rev-vdW-DF2 gives adsorbed Ti(CH₃CH(CH₃)O) on TiN(100) with mixed N/Ti termination a nearest-neighbour Ti_ads–N_surf distance of 1.87 Å, a shortest Ti-Ti bond length at the adsorbate/surface interface of 2.79 Å, a nearest-neighbour O_ads–Ti_surf distance of 2.19 Å, an intra-adsorbate C–C bond length of 1.52 Å, an intra-adsorbate Ti–O bond length of 1.91 Å and an intra-adsorbate C–O bond length of 1.43 Å.